rhombohedral C6H18Cr2N12 in R-3, +0.8% uniaxial strain along [1-100]
functional: rVV10
volume per atom: 10.2 A^3/atom

ZrNi2Cd5 in I4/mmm
functional: MACE-MPA-0 (machine-learned potential)
volume per atom: 18.6 A^3/atom

Ca2Ni6Cu3Ag in Imm2, -1.5% uniaxial strain along [001]
functional: SOGGA
volume per atom: 13.9 A^3/atom

orthorhombic TiNb6In in Amm2, at 1.5 GPa
functional: r2SCAN
volume per atom: 18.1 A^3/atom

orthorhombic Ga2AlN2P in Imm2
functional: HSE06
remark: doubtful: it includes the strain energy of another functional's geometry
E_f: -0.53 eV atom⁻¹

cubic PuAl2 in Fd-3m
functional: PBEsol
remark: not the ground state
theoretical energy band gap: 0.00 eV
measured: band gap 0 eV (MgCu2 type, metallic, no gap)

monoclinic VTiNbS6 in Cm
functional: HSE06+D3(BJ)
maximum local spin moment: 1.412 μB

SnSi7C2 in Cm, +1.6% biaxial strain in the (001) plane, other dimensions held
functional: r2SCAN
DOS within ~0.2 eV of EF: 0.025 states/eV per atom
total energy per atom referenced to zero strain: 7.176 meV/atom
mean in-plane stress σ∥ (positive = tensile): 4.142 GPa

Na3TaF8 in C2/c, +2% biaxial strain in the (100) plane
functional: r2SCAN
remark: doubtful
electron effective mass: 7.43 m₀

orthorhombic KHg2F5 in Immm
functional: PET-MAD-S 1.6 (machine-learned potential)
volume per atom: 15.5 A^3/atom

rhombohedral PdPt2Si4 in R-3m
functional: r2SCAN
volume per atom: 15.9 A^3/atom

tetragonal V2ZrCo3 in P4/mmm
functional: MACE-MPA-0 (machine-learned potential)
volume per atom: 13.3 A^3/atom